Calculated properties

Sb₂Te₂S [Pm] by HSE06, on r²SCAN+rVV10's cells => rate of change of the HSE06 band gap with pressure -182.4 meV per GPa
Rb2Se [Pnma] by HSE06, on r²SCAN+rVV10's cells => rate of change of the HSE06 band gap with pressure 199.6 meV per GPa
RbInS2 [I-4m2] by HSE06, on r²SCAN's cells => rate of change of the HSE06 band gap with pressure 105.3 meV per GPa
ordered K₀.₅Na₀.₅Se [P6₃/mmc] by HSE06, on r²SCAN+rVV10's cells => rate of change of the HSE06 band gap with pressure -6.9 meV per GPa